DFT results

Be at the Σ3 (111)[1-10] symmetric tilt grain boundary in bcc Mo, one solute atom per 0.69 nm²; DFT-PBEsol (remark: the same calculation in r2SCAN missed its lab check); segregation energy from a substitutional site in bulk Mo (negative if bound) (most stable site) -1.22 eV